## tetragonal Na5Nd4Si4O16F (space group I-4, No. 82), Cl_O, Wyckoff position 8g (0.11, 0.38, 0.03), chemical potential limit giving the lowest defect formation energy
r2SCAN with HSE06 band edges results
formation energy at the VBM for charge state +1: -2.03 eV
formation energy at the VBM for charge state 0: 3.23 eV
formation energy at the VBM for charge state -1: 8.14 eV

## tetragonal Ti3PtGa2 (space group P4/mmm, No. 123), (100)-oriented surface, a half-occupied layer of PtGa2 termination above 3 Ti
r2SCAN meta-GGA results
Ga surface-atom displacement along the outward normal, referenced to the slab center: -0.09 angstrom
Pt surface-atom displacement along the outward normal, referenced to the slab center: 0.20 angstrom

## spinel Y2MgS4 (space group Fd-3m, No. 227), V_S
HSE06 hybrid DFT results
remark: further charges may be stable
E(2+/+) - E_VBM: 2.28 eV
E_CBM - E(2+/+): 0.50 eV
E(+/0) - E_VBM: 2.69 eV
E_CBM - E(+/0): 0.09 eV

## triclinic CuAlCOCl4 (space group P-1, No. 2), (011)-oriented surface, O (out of OCl) termination above C, Cl (out of OCl) and Cu
r2SCAN+rVV10 results
theoretical band gap at the surface: 4.02 eV

## cubic aluminum fluoride (AlF3) (space group Pm-3m, No. 221), V_F
r2SCAN with HSE06 band edges results
remark: The perfect crystal gains by a distortion that a defect or a carrier set off in another calculation, so it is probably unstable at 0 K, and these numbers are for the undistorted form
unpaired-electron count n_unp at a net charge of +1: 0.00
unpaired-electron count n_unp at a net charge of 0: 1
unpaired-electron count n_unp at a net charge of -1: 0.00

## Y2SiSe (space group I41/amd), (101) surface, ending in YSe over YSi
r2SCAN meta-GGA results
azimuthally averaged tensile surface stress: 0.6 N/m

## triclinic Fe11O12 (space group P-1, No. 2)
r2SCAN+U results
mean atomic volume: 10.3 Å³ per atom

## hexagonal lanthanum oxide, F_O–V_La center
HSE06 hybrid DFT results
remark: F_O–v_La can rearrange into a lower defect
E(2-/3-) - E_VBM: 5.23 eV
E_CBM - E(2-/3-): 0.08 eV
E(3-/4-) - E_VBM: 5.25 eV
E_CBM - E(3-/4-): 0.06 eV

## orthorhombic Cu2SiSeS2 (space group Imm2, No. 44), F_Se, defect formation energy minimized over growth conditions
r2SCAN with HSE06 band edges results
formation energy (EF = Eg/2): 1.72 eV

## bulk 2H-tungsten diselenide, interstitial Zn diffusion, 2+ charge state
HSE06 hybrid DFT results
energy barrier for migration within the (0 0 1) plane: 0.50 eV

## Ca3In2As4 (space group Pnnm), Ca and In on each other's sites, charge: 0
r2SCAN+rVV10 results
formation energy of a close antisite pair: 1.71 eV

## diamond (carbon), Sn_C
HSE06 hybrid DFT results
zero-phonon line (ZPL) for electron capture at q = +1: 5.07 eV
structural relaxation energy after a defect of charge +1 captures an electron: 0.16 eV
mean energy of the phonons coupled to electron capture by a center of charge +1: 149 meV
HR factor S, lower limit (e⁻ capture, charge state +1): 1.1
classical barrier for nonradiative electron capture in the +1 charge state: 37.03 eV
PL peak position for radiative electron capture by the +1 charge state: 4.90 eV

## AuAlSe2 (space group Ibam), Al vacancy, in the growth that favours it most
r2SCAN+rVV10 with HSE06 band edges results
formation energy (EF = Eg/2): 0.94 eV

## monoclinic CoTi2S4 (space group C2/m, No. 12)
r2SCAN meta-GGA results
mean atomic volume: 16.3 Å³ per atom

## monoclinic Ni5O6 (space group C2/m, No. 12)
r2SCAN meta-GGA results
E_form: -1.10 eV per atom

## trigonal SrMg2Bi2 (space group P-3m1, No. 164), (10-10)-oriented surface, a half-occupied layer of Sr termination above MgBi, from the bulk band edges
r2SCAN+rVV10 results
ionization potential (IP): 3.13 eV